An O atom (bonded to 1 Ga and 3 Zn; 3.73 Å from the defect) at interstitial H (charge +1; as a hydroxyl; nearest metals Zn at 2.3 Å, Zn at 2.4 Å, Zn at 2.5 Å, In at 2.5 Å and In at 2.7 Å) in InGaZnO4 in the amorphous phase was studied in HSE06 on r²SCAN geometries (remark: such values missed their lab check; a learned potential made the glass), where its quadrupole coupling C_Q of ¹⁷O equals -2.12 MHz.
An O atom (bonded to 1 In, 2 Ga and 1 Zn; 3.68 Å from the defect) at an O vacancy holding one H (charge +1; as H on metal; the missing O was bonded to 2 In and 1 Zn; nearest metals In at 1.9 Å, Zn at 2.3 Å, In at 2.6 Å, Ga at 2.9 Å and Ga at 3.3 Å) in amorphous In-Ga-Zn-O (In:Ga:Zn = 3:2:1) was studied in HSE06 on r²SCAN geometries (remark: such values missed their lab check; a learned potential made the glass; includes a lasting rearrangement of the glass), where its quadrupole coupling C_Q of ¹⁷O equals 3.44 MHz.
An O atom (bonded to 3 In and 1 Ga at 1.88 to 2.47 Å) in amorphous In-Ga-Zn-O (In:Ga:Zn = 3:1:1) (pristine, quenched model 1) was studied in HSE06 on r²SCAN geometries (remark: such values missed their lab check; a learned potential made the glass), where its quadrupole coupling C_Q of ¹⁷O equals 3.26 MHz.
An O atom (bonded to 1 Ga and 3 Zn; 3.39 Å from the defect) at interstitial H (charge -1; as H on metal; nearest metals Zn at 1.6 Å, Ga at 2.6 Å, Zn at 2.6 Å, Zn at 3.0 Å and Ga at 3.1 Å) in amorphous gallium zinc oxide with an atomic Ga:Zn ratio of 1:1 was studied in HSE06 on r²SCAN geometries (remark: such values missed their lab check; a learned potential made the glass; usually not the lowest form at this charge; the sign means little, as η is near 1), where its quadrupole coupling C_Q of ¹⁷O equals 2.44 MHz.
An O atom (bonded to 1 In, 1 Ga and 2 Zn; 3.36 Å from the defect) at an O vacancy holding one H (charge -1; as H on metal; the missing O was bonded to 1 In and 2 Ga; nearest metals Ga at 1.8 Å, Ga at 2.0 Å, Ga at 2.8 Å, In at 3.0 Å and Zn at 3.3 Å) in amorphous In-Ga-Zn-O (In:Ga:Zn = 1:3:2) was studied in HSE06 on r²SCAN geometries (remark: such values missed their lab check; a learned potential made the glass; metals trap two of the electrons, and in HSE06 such forms are almost never as stable as charge +1; includes a lasting rearrangement of the glass), where its quadrupole coupling C_Q of ¹⁷O equals -2.31 MHz.
An O atom (bonded to 4 In at 2.12 to 2.33 Å) in amorphous indium zinc oxide with an atomic In:Zn ratio of 1:1 (pristine, quenched model 3) was studied in LAK on r²SCAN geometries (remark: such values missed their lab check; a learned potential made the glass), where its quadrupole coupling C_Q of ¹⁷O equals 2.31 MHz.
Within r²SCAN with semicore states, an O atom (bonded to 1 In, 1 Ga and 1 Zn at 1.79 to 2.08 Å) in amorphous In-Ga-Zn oxide (In:Ga:Zn = 2:2:1) (defect-free, quenched sample 1) (remark: such values missed their lab check; a learned potential made the glass) is found to have a quadrupole coupling C_Q of ¹⁷O of 5.23 MHz.